DFT results

At the PBEsol on HSE06 geometries level, a P_Ga center in GaP (charge +1, spin 1/2, about C3v symmetry, nucleus: P with 4 P at 2.25 to 2.57 Å, part of the defect, 2.57 Å from the atom with the most spin) (remark: the isotropic part lacks core polarization; in a test radical the isotropic part was over 25% off the all-electron value) shows an isotropic ³¹P hyperfine coupling constant of 2183 MHz and a ³¹P anisotropic hyperfine coupling constant b (A∥ = a + 2b) of 22.0 MHz.